Formula & System & Method & Remark & Transition level above valence band of 4H-SiC (-1/-2) [eV] \\
\hline
regular C-C bond with 2 added H atoms near the SiO$_2$/4H-SiC polar-face interface, model 4 & 1.1 Å into the 4H-SiC from interface 1, the Si face, (0001), of 4H-SiC against SiO2 & DFT (r2SCAN) & one site in one model; a metastable level in HSE06; the same calculation in HSE06 missed its lab check & 2.21 \\